According to r2SCAN meta-GGA, CdSrNa<sub>2</sub>Sb<sub>2</sub> (Pmc2<sub>1</sub>) has a crystal density of 4.58 g cm⁻³, an energy above the convex hull of competing phases of -32 meV per atom and an E<sub>coh</sub> of 2.46 eV per atom.

According to r2SCAN+rVV10, Au<sub>2</sub>BaGeS<sub>4</sub> (I222) has a crystal density of 6.17 g cm⁻³, an energy above the convex hull of competing phases of 16 meV per atom and an E<sub>coh</sub> of 4.14 eV per atom.

According to r2SCAN meta-GGA, Rb2YbBeI6 (Cmc21) has a crystal density of 4.19 g cm⁻³, an energy above the convex hull of competing phases of 47 meV per atom and an E<sub>coh</sub> of 2.88 eV per atom.

According to r2SCAN+U, Sr2CoSbO6 (P-1) has a crystal density of 6.06 g cm⁻³ and an energy above the convex hull of competing phases of -2 meV per atom.

According to r2SCAN meta-GGA, MoK<sub>2</sub>As<sub>2</sub> (R-3) has a crystal density of 3.87 g cm⁻³, an energy above the convex hull of competing phases of 235 meV per atom, an E<sub>coh</sub> of 2.90 eV per atom and a DOS(E<sub>F</sub>) of 0.65 per eV per atom.

According to r2SCAN meta-GGA, InAsF<sub>6</sub> (R-3) has a crystal density of 4.17 g cm⁻³, an energy above the convex hull of competing phases of 279 meV per atom and an E<sub>coh</sub> of 3.58 eV per atom.

According to r2SCAN+rVV10, Cs<sub>3</sub>GeI<sub>3</sub>Br<sub>2</sub> (Pmm2) has a crystal density of 4.46 g cm⁻³, an energy above the convex hull of competing phases of 32 meV per atom and an E<sub>coh</sub> of 2.93 eV per atom.

At the r2SCAN+rVV10 level, Pb2SeBr2 (P-3m1) shows a crystal density of 6.66 g cm⁻³, an energy above the convex hull of competing phases of 33 meV per atom and an E<sub>coh</sub> of 3.24 eV per atom.

At the r2SCAN meta-GGA level, PtCaAs (I4<sub>1</sub>md) shows a crystal density of 8.07 g cm⁻³, an energy above the convex hull of competing phases of -72 meV per atom, an E<sub>coh</sub> of 4.70 eV per atom and a DOS(E<sub>F</sub>) of 0.30 per eV per atom.

At the r2SCAN meta-GGA level, Rb2LiAlF6 (Fm-3m) shows a crystal density of 4.02 g cm⁻³, an energy above the convex hull of competing phases of 20 meV per atom and an E<sub>coh</sub> of 4.64 eV per atom.

According to r2SCAN meta-GGA, Sn<sub>2</sub>ZnMgO<sub>6</sub> (R3) has a crystal density of 6.28 g cm⁻³, an energy above the convex hull of competing phases of 26 meV per atom and an E<sub>coh</sub> of 4.70 eV per atom.

At the r2SCAN+rVV10 level, Rb2PtS2 (Immm) shows a crystal density of 5.54 g cm⁻³, an energy above the convex hull of competing phases of -117 meV per atom and an E<sub>coh</sub> of 3.89 eV per atom.

According to r2SCAN meta-GGA, SrZrO3 (Pnma) has a crystal density of 5.42 g cm⁻³, an energy above the convex hull of competing phases of -38 meV per atom and an E<sub>coh</sub> of 6.79 eV per atom. Experiment gives it a density of 5.48 g/cm³.

At the DFT (PBE) level, D03 Fe<sub>3</sub>Ge shows a crystal density of 8.53 g cm⁻³, an energy above the convex hull of competing phases of -8 meV per atom, an E<sub>coh</sub> of 4.71 eV per atom and a DOS(E<sub>F</sub>) of 0.88 per eV per atom.

According to r2SCAN meta-GGA, Cu<sub>2</sub>Sr<sub>2</sub>Br (P-6m2) has a crystal density of 4.66 g cm⁻³, an energy above the convex hull of competing phases of -14 meV per atom, an E<sub>coh</sub> of 3.33 eV per atom and a DOS(E<sub>F</sub>) of 0.44 per eV per atom.

At the r2SCAN+rVV10 level, Au<sub>3</sub>K<sub>2</sub> (Immm) shows a crystal density of 8.45 g cm⁻³, an energy above the convex hull of competing phases of -25 meV per atom, an E<sub>coh</sub> of 2.97 eV per atom and a DOS(E<sub>F</sub>) of 0.20 per eV per atom.

According to r2SCAN meta-GGA, wulfenite (PbMoO4) (I41/a) has a crystal density of 6.79 g cm⁻³, an energy above the convex hull of competing phases of -87 meV per atom and an E<sub>coh</sub> of 5.28 eV per atom. Measurements on it find a density of 6.8 g/cm³ (wulfenite, given as specific gravity).

At the r2SCAN meta-GGA level, PbSeO<sub>4</sub> (I4<sub>1</sub>/a) shows a crystal density of 6.75 g cm⁻³, an energy above the convex hull of competing phases of 11 meV per atom and an E<sub>coh</sub> of 3.82 eV per atom. When PbSeO4 (P21/c) is measured, the density is 6.37 g/cm³ (293 K).

At the r2SCAN+rVV10 level, NaTlTe2 (P-6m2) shows a crystal density of 5.72 g cm⁻³, an energy above the convex hull of competing phases of 57 meV per atom, an E<sub>coh</sub> of 2.64 eV per atom and a DOS(E<sub>F</sub>) of 0.01 per eV per atom.

At the r2SCAN meta-GGA level, Bi<sub>2</sub>YO<sub>4</sub>I (P4/mmm) shows a crystal density of 7.83 g cm⁻³, an energy above the convex hull of competing phases of -58 meV per atom and an E<sub>coh</sub> of 4.76 eV per atom.

According to r2SCAN+rVV10, AuKI<sub>2</sub> (I4/mcm) has a crystal density of 5.37 g cm⁻³ and an E<sub>coh</sub> of 2.73 eV per atom.

At the r2SCAN+rVV10 level, Ag2FeGaS4 (I-4) shows a crystal density of 4.63 g cm⁻³, an energy above the convex hull of competing phases of 33 meV per atom and an E<sub>coh</sub> of 3.82 eV per atom.

At the DFT (PBE) level, Rh<sub>2</sub>CeBaP<sub>2</sub> (P-3m1) shows a crystal density of 7.05 g cm⁻³, an energy above the convex hull of competing phases of 68 meV per atom, an E<sub>coh</sub> of 5.19 eV per atom and a DOS(E<sub>F</sub>) of 0.59 per eV per atom.

At the r2SCAN+rVV10 level, AuLiNa<sub>2</sub>Te<sub>2</sub> (Pmc2<sub>1</sub>) shows a crystal density of 5.62 g cm⁻³, an energy above the convex hull of competing phases of 25 meV per atom and an E<sub>coh</sub> of 2.97 eV per atom.

At the r2SCAN meta-GGA level, PtLa<sub>2</sub> (Pnma) shows a crystal density of 9.04 g cm⁻³, an energy above the convex hull of competing phases of 16 meV per atom, an E<sub>coh</sub> of 5.41 eV per atom and a DOS(E<sub>F</sub>) of 1.01 per eV per atom.

According to r2SCAN meta-GGA, ZnMgCaN<sub>2</sub> (P-3m1) has a crystal density of 4.14 g cm⁻³, an energy above the convex hull of competing phases of 19 meV per atom and an E<sub>coh</sub> of 3.73 eV per atom.

At the r2SCAN meta-GGA level, MgBi<sub>2</sub>Tl<sub>2</sub>Te<sub>5</sub> (P3m1) shows a crystal density of 6.94 g cm⁻³, an energy above the convex hull of competing phases of 18 meV per atom and an E<sub>coh</sub> of 2.66 eV per atom.

According to r2SCAN meta-GGA, Sn<sub>3</sub>AgZr<sub>5</sub> (P6<sub>3</sub>/mcm) has a crystal density of 7.81 g cm⁻³, an energy above the convex hull of competing phases of 13 meV per atom, an E<sub>coh</sub> of 5.12 eV per atom and a DOS(E<sub>F</sub>) of 0.69 per eV per atom.

At the r2SCAN+D4 level, La<sub>2</sub>GeBr<sub>2</sub> (R-3m) shows a crystal density of 4.98 g cm⁻³ and an energy above the convex hull of competing phases of -10 meV per atom.

At the r2SCAN+rVV10 level, PbIn (P4/nmm) shows a crystal density of 9.49 g cm⁻³, an energy above the convex hull of competing phases of 9 meV per atom, an E<sub>coh</sub> of 2.87 eV per atom and a DOS(E<sub>F</sub>) of 0.49 per eV per atom.

According to r2SCAN+rVV10, PtBa<sub>2</sub>Te (Fm-3m) has a crystal density of 7.63 g cm⁻³, an energy above the convex hull of competing phases of 201 meV per atom and an E<sub>coh</sub> of 4.55 eV per atom.

According to r2SCAN meta-GGA, BaB<sub>2</sub>C<sub>6</sub> (Fmm2) has a crystal density of 3.18 g cm⁻³, an energy above the convex hull of competing phases of 23 meV per atom and an E<sub>coh</sub> of 6.91 eV per atom.